Compound  Space group  System  Functional  Remark  Result
SnSbTe3  P21/m  -  LDA  doubtful: it includes the strain energy of another functional's geometry  formation energy -0.14 eV per atom
trigonal intermetallic MgSc2Pd3  P-3m1  (10-10)-oriented surface, 4.0 Å thick  r2SCAN  -  work function Φ 3.51 eV
trigonal cobalt nickel telluride Co2NiTe6  P-31m  2D sheet, 2-layer stack  HISS+SOC  -  mean density of states in a window of roughly ±0.2 eV centred on E_F 0.260 states/eV per atom
LaCu2P2  I4/mmm  -  PET-MAD-S 1.6 (machine-learned potential)  -  atomic volume 17.1 A^3/atom
monoclinic intermetallic FeIr2  C2/m  -  HSE06  not the ground state  mean density of states in a window of roughly ±0.2 eV centred on E_F 0.464 states/eV per atom; DOS spin polarization near E_F -13.67 %; largest single-site spin moment (m_max) 3.579 μB
hexagonal intermetallic EuCdSn  P63mc  (10-10)-oriented surface, 16.9 Å thick  HSE06  doubtful  work function Φ 4.47 eV
MgAg2GeS4  I-4  Ga substituting for Ge, 1 in 5  PBEsol  -  substitution energy -0.06 eV
CoPSe  P213  (001) surface, 8.3 Å film  r2SCAN  -  conduction band minimum below the vacuum level 4.86 eV
WCo4NiSi9  R3m  neutral Co vacancy (site 1 of 4), 45-atom cell, from the pure elements  OFR2  doubtful: it includes the strain energy of another functional's geometry  ΔE_f 2.65 eV
trigonal MoTaCN  P-3m1  -  HSE06  -  mean density of states in a window of roughly ±0.4 eV centred on E_F 0.213 states/eV per atom
orthorhombic AlAgSSe  I212121  Ge_Al defect, 1 in every 8 substituted  vdW-DF-cx  doubtful: it includes the strain energy of another functional's geometry  substitution energy 2.61 eV
FePt2Ni  P4mm  -  r2SCAN  -  mean density of states in a window of roughly ±0.4 eV centred on E_F 0.822 states/eV per atom; DOS spin polarization near E_F -49.54 %; largest single-site spin moment (m_max) 3.275 μB
monoclinic indium gallium aluminum antimonide InGa5AlSb7  Cm  -  HSE06  -  calculated maximum bandgap in the neighbourhood of the Fermi energy 0.656 eV; calculated electronic gap between occupied and empty levels 0.656 eV
rhombohedral intermetallic MgNi2Cu3  R-3m  (0001)-oriented surface, 18.8 Å thick  HSEsol  -  work function Φ 4.13 eV
orthorhombic gallium aluminum arsenide GaAlAs2  Imm2  (100)-oriented surface, 9.3 Å thick  LDA  -  work function Φ 4.86 eV
orthorhombic ruthenium tungsten oxide RuWO5  Pmma  (100)-oriented surface, 3.8 Å thick  PBEsol+DMFT  -  largest long-lived d-shell local moment in the paramagnetic state 0.460 μB; largest unscreened (instantaneous) d-shell local moment 1.627 μB; mass enhancement factor 1.373